First-principles data

formula, space group, system, theory, electronic DOS in a window of about ±0.4 eV centered on the Fermi energy [states/eV per atom], degree of spin polarisation around E_F [%], largest on-site spin moment [μB]
Co4Fe, "P-3m1, #164", "Ru_{Fe}, with 16.7% ruthenium", DFT (r2SCAN), 0.752, -58.16, 2.809